Simulation summary

DD-r2SCAN gives an As atom occupying an O lattice site in quartz (silicon dioxide) (space group P3_221, No. 154) (total spin moment of 1 μB in the +2 charge state and 0 μB in the +1 charge state, with a metastable structure in the +1 charge state) (remark: it has rearranged away from the named sites; a lower electronic state was found; a lower state was found; such values missed their lab check) a vertical emission energy if radiative (electron capture at charge +2) of 4.59 eV, a vertical photoionization energy (electron release from charge +1) of 6.68 eV, a vertical emission energy if radiative (hole capture at charge +1) of 3.90 eV and a vertical photoionization energy (hole release from charge +2) of 5.99 eV. HSE06 ΔSCF on r2SCAN geometries gives a Zn atom (with a share of the trapped electrons; neighbours O at 1.95, 1.96 and 2.10 Å; nearest metal In at 2.49 Å; 3.08 Å from the defect) at interstitial H (charge -1; as a hydroxyl; nearest metals Ga at 2.3 Å, Zn at 2.5 Å, Zn at 2.6 Å, In at 3.0 Å and Zn at 3.1 Å) in a-InGaZnO4 (cooling rate 3 K/ps) (remark: not checked against measurements; a learned potential made the glass; it may ionize in a larger cell; metals trap two of the electrons, and in HSE06 such forms are almost never as stable as charge +1; without the cell's charged background, about 0.2 eV higher per unit of positive charge) a core-level Zn 2p binding-energy shift (relative to its element's mean in the defect-free film) of -0.12 eV. PBEsol on HSE06 geometries predicts that a complex of a H interstitial defect and a Fe interstitial defect in diamond cubic silicon (charge +2, spin 3/2, about Cs symmetry, nucleus: Si with 1 H at 1.59 Å, 3 Si at 2.34 to 2.41 Å and 1 Fe at 2.47 Å, 2.47 Å from the atom with the most spin) has a net spin on the atom (in its Voronoi cell) of -0.012 electrons. one-shot HSE06 on r2SCAN+rVV10 orbitals and geometries predicts that a free-standing (101) film of 5 cation layers cut from tetragonal (P42/nmc) HfO2 (indexed on a 3.6 × 3.6 × 5.2 Å cell, with 5 H2O taken up on each face per 45 Å² cell) (remark: not checked against measurements) has an energy of the crystal that it was cut from relative to the bulk monoclinic (P21/c) phase of 155.5 meV per cation. rev-vdW-DF2 predicts that AlBr3 adsorbed on Mo(111) (remark: some starts fell apart, so it may be short-lived) has a zero-point energy change on adsorption of 0 eV, a net Bader charge on the adsorbate of -0.59 e, a work function change on adsorption (one adsorbate per 1.2 nm²) of 0.33 eV and a highest harmonic wavenumber of the adsorbate of 280 cm-1.